Calculated properties

BaRhO6I (space group P312), (11-20) surface, 7.9 Å film by PBEsol => ionization potential 5.37 eV